Computed values

1. 4H-SiC, Ga_Si, 4H polytype, charge 0, spin 1/2, on the hexagonal site of Si, about C1 symmetry, nucleus: C with 4 Si at 1.89 to 1.90 Å, 6.05 Å from the atom with the most spin: HSE smallest-magnitude principal value of the ¹³C hyperfine tensor -1.57 MHz, intermediate-magnitude principal value of the ¹³C hyperfine tensor -1.65 MHz, ¹³C hyperfine tensor eigenvalue with the largest absolute value 21.0 MHz, core-polarization contribution to the ¹³C isotropic hyperfine coupling constant -8.67 MHz
2. gaseous SiCpCl2, name: dichloro(cyclopentadienyl)silicon: PBE0-D3(BJ)//ωB97X-D3(BJ) (remark: not checked against measurements) ionization energy without geometry relaxation 8.43 eV, IP_ad 6.44 eV, vertical electron affinity 1.47 eV, adiabatic electron affinity Eea 2.52 eV, first VDE of the corresponding monoanion 3.30 eV
3. Na–Lu pair (neutral atoms, isolated), in the lowest electronic state located: scalar-relativistic r²SCAN energy separation of the two lowest-lying electronic configurations found at an internuclear distance of 1.8 Å 0.55 eV, energy separation of the two lowest-lying electronic configurations found at an internuclear distance of 2 Å 0.54 eV, energy separation of the two lowest-lying electronic configurations found at an internuclear distance of 2.2 Å 0.44 eV, energy separation of the two lowest-lying electronic configurations found at an internuclear distance of 2.4 Å 0.25 eV, energy separation of the two lowest-lying electronic configurations found at an internuclear distance of 2.6 Å 0.03 eV, energy separation of the two lowest-lying electronic configurations found at an internuclear distance of 2.8 Å 0.19 eV
4. SiO₂/Si₀.₇₅Ge₀.₂₅(001) interface with the Si₀.₇₅Ge₀.₂₅ strained to Si, Si dangling bond (backed by two Si and one Ge, a model of the Pb1 centre) near the interface, 1.0 Å into the Si0.75Ge0.25 from interface 1, total charge 0, reaction: Si-H → bare Si + H in a nearby bond: RPBE (remark: one path at one site in one model; the same calculation in HSE06 missed its lab check) forward activation energy 2.42 eV, activation energy of the reverse reaction 0.54 eV, ΔE = E_final − E_initial 1.89 eV
5. SiH3(NEt2) adsorbed on bare Ir(111), coverage 0.98 per nm², reacted: split into SiC4H10N (on Ir) and 3 × H (on Ir), 3 Si-H bonds opened: r²SCAN+rVV10 change in nonlocal dispersion energy on adsorption -0.65 eV
6. amorphous ternary oxide containing gallium and zinc in a mole ratio of 1 to 2, O atom (bonded to 1 Ga and 3 Zn; to 3 Zn without the defect; 3.99 Å from the defect) at an O vacancy holding one H (charge -1; as H on metal; the missing O was bonded to 1 Ga and 3 Zn; nearest metals Zn at 1.5 Å, Zn at 1.6 Å, Zn at 1.8 Å, Zn at 2.0 Å and Zn at 3.3 Å): HSE06 on r²SCAN geometries (remark: such values missed their lab check; a learned potential made the glass; metals trap two of the electrons, and in HSE06 such forms are almost never as stable as charge +1) ¹⁷O QCC (C_Q) 2.74 MHz
7. oxygen vacancy near the a-SiO₂/a-InGaZnO₄ interface (model 2), 5.4 Å into the amorphous SiO2 from interface 1, total charge 0, reaction: Si-Si + HCl → Si-Cl + H-Si: HISS (remark: one path at one site in one model; may include a change elsewhere in the stack; not checked against measurements) energy of the initial state with respect to the neutral site plus free HCl 0.05 eV, transition-state energy, ETS, with the bare neutral site and HCl in the gas phase as the energy zero 1.92 eV, final-state energy, EFS, with the bare neutral site and HCl in the gas phase as the energy zero 0.33 eV
8. Mo(NH₂)I₄ adsorbed on the Mo/N-terminated (001) surface of β-Mo₂N: optB88-vdW//rev-vdW-DF2 (remark: the same calculation in rev-vdW-DF2 missed its lab check; some starts fell apart, so it may be short-lived) formation energy taking Mo(s), HI(g), NH₃(g) and H₂(g) as the reference states -8.38 eV
9. amorphous HfSiO4, one Ne atom, at one cell's bottleneck, in a ring of 3 Hf, 4 Si and 7 O atoms, centred 1.46 Å from the nearest atom of the undisturbed glass, closest contact Ne to O 2.32 Å, at the transition state: r²SCAN+rVV10 (remark: a learned potential made the glass; the top is approximate, as no saddle converged) neon partial charge from Bader analysis -0.04 e, maximum atomic displacement of the glass 0.86 Å, strain energy stored in the glass 0.73 eV
10. gas-phase dissociative attachment (e + SeO(OH) → OH + SeO⁻): ωB97M-V//ωB97X-D3(BJ) (remark: not checked against measurements) thermochemical reaction threshold ΔE(0 K) 1.14 eV
11. atomic Cl adsorbed on zinc-blende ZnS(110), with one H2S for each top Zn, a third of them split into SH and H, surface coverage 0.82 /nm²: r²SCAN+rVV10 (remark: not checked against measurements; the surface is metastable, as it has a lower form; at best metastable, as a reacted form is lower in r2SCAN+rVV10) E_slab+ads − E_slab − E_ads,free -1.37 eV, energy of adsorption from half an isolated Cl₂ molecule -0.06 eV
12. electron-induced dipolar dissociation of gaseous ZrF₃(OH) into F⁻ and ZrF₂(OH)⁺: PBE0-D3(BJ)//ωB97X-D3(BJ) (remark: not checked against measurements) thermochemical reaction threshold ΔE(0 K) 10.68 eV
13. clean NiAl(110), surface Ni atom (bonded to H, 6 Al and 4 Ni, and to Si of the adsorbate; level with the adsorbate-free surface's top heavy atom) beside reacted SiH3Cl (split into SiH3 (on Ni) and Cl (on Al and Ni)), at a coverage of 1.08/nm²: r²SCAN ΔSCF on r²SCAN+rVV10 geometries (remark: its lab check passed, but had no case like this; other products may be lower) Ni 2p3/2 core-level binding energy relative to EF (calibrated against one experimental peak) 853.12 eV, EB(Ni 2p3/2) − EB(substrate Ni 2p3/2) 0.24 eV, initial-state Ni 2p3/2 chemical shift referenced to the substrate signal 0.29 eV, final-state contribution to the Ni 2p3/2 core-level shift relative to the substrate peak -0.05 eV
14. the reaction CH3CH* → CH3* + CH* on Ni/Si-terminated NiSi(111): r²SCAN+rVV10//rev-vdW-DF2 (remark: the same calculation in rev-vdW-DF2 missed its lab check) forward barrier Ea,fwd, referenced to the adsorbed reactant 2.00 eV
15. reaction 3 Rh(acac)3(g) + 4 SiH3N(CH3)2(g) → Rh3Si4(s) + 4 CH3NCH2(g) + 9 CH3CCH(g) + 63/8 CH2CO(g) + 9/4 CO2(g) + 8 H2(g) + 45/8 H2O(g), acac: acetylacetonate: ωB97M(2) with measured sublimation enthalpies and rev-vdW-DF2's formation energy of the solid (remark: the same calculation in ωB97M-V missed its lab check) reaction enthalpy ΔH at T = 298 K 24.61 eV
16. the product complex of the gas-phase reaction Hf(CH3O)(MeCp)2(CH3) + Si(NH2)4 → Hf(NHSi(NH2)3)(MeCp)2(CH3) + CH3OH, singlet; second reactant: a molecular model of an amino group; surface modeled: silicon nitride: PBE0-D3(BJ)//ωB97X-D3(BJ) (remark: not checked against measurements) H − H(separated reactants) at 298 K 16.5 kJ mol⁻¹
17. Cd adatom on suspended graphene with a V4 vacancy (a C atom plus its three nearest neighbours): RPBE on r²SCAN+rVV10 geometries (remark: not checked against measurements; the saddle is unconfirmed) penetration barrier through the sheet from the landing site 2.46 eV
18. the reaction CF3C(O)2CHC(CF3)O* → hfac* + O* on Cu(111), hfac: hexafluoroacetylacetonate: rev-vdW-DF2 (remark: this method missed its lab check) forward barrier Ea,fwd, referenced to the adsorbed reactant 0.37 eV
19. a-InGaZnO₄ with a surface OH coverage of 6.9 per nm², reaction Mo(CO)6 → Mo(CO)5* + CO, slab cell with a surface area of 1.16 nm²: HSE06-D3(BJ)//r²SCAN+rVV10 (remark: r2SCAN+rVV10 missed its lab check on barriers; one patch of a glass that a learned potential made; the slab has a lower form) transition-state energy relative to the adsorbed state 1.17 eV, saddle-point energy relative to the isolated reactants 0.33 eV
20. bare (111)-oriented platinum surface, O atom (in O3Ru; bonded to Ru, and to Pt of the surface; one of 2 alike) of the adsorbed product of the step RuO4 → RuO3* + O*, at a coverage of 0.94/nm²: PBEsol ΔSCF on r²SCAN+rVV10 geometries (remark: its lab check passed, but had no case like this; the program warned about the relaxation's electronic state; the product may have lower forms) O 1s core-level binding energy relative to EF (calibrated against one experimental peak) 530.09 eV
21. bare (0001)-oriented ruthenium surface, Cl atom (in Cl2Si; bonded to Si) of reacted SiH2Cl2 (split into Cl2Si (on Ru) and 2 × H (on Ru)), at a coverage of 0.99/nm²: PBEsol ΔSCF on r²SCAN+rVV10 geometries (remark: its lab check passed, but had no case like this; other products may be lower) Cl 2p3/2 core-level binding energy relative to EF (calibrated against one experimental peak) 198.86 eV
22. Mo(CO)₃(ads) on hex. MoSi₂(10-11) (Si-term.): RPBE//rev-vdW-DF2 (remark: the same calculation in rev-vdW-DF2 missed its lab check) formation energy taking Mo(s), CH₄(g), H₂O(g) and H₂(g) as the reference states 4.74 eV
23. the reaction Al(acac)I* → AlI* + acac* on Al/Co-terminated CoAl(110), acac: acetylacetonate: harmonic transition-state theory on r²SCAN+rVV10//rev-vdW-DF2 (remark: the same calculation in rev-vdW-DF2 missed its lab check on barriers; a pose with a barely broken bond is lower; the saddle has no imaginary mode on a rigid slab; DFT didn't follow the whole path; the slab's lower magnetic state isn't used) log10 of the forward rate constant in s⁻¹ at 200 °C 1.4, log10 of the forward rate constant in s⁻¹ at 300 °C 3.1, log10 of the forward rate constant in s⁻¹ at 400 °C 4.2
24. Si₀.₅Ge₀.₅(100)-(2×1):H (one H per dimer atom), etch step (*Ge)(*GeH)(*Si)SiH + H(g) → (*GeH)(*Si)SiH2 + *Ge• (H• breaking the Si-Ge back bond, from the Si side), at a site with one Si that starts bonded to H at 1.49, Si at 2.36, Ge at 2.40 and Ge at 2.45 Å, whose 2.40 Å bond breaks, 1.22 nm² cell: r²SCAN+rVV10 (remark: not checked against measurements; one random arrangement of the alloy) energy of the product state with respect to the non-interacting reactants -1.10 eV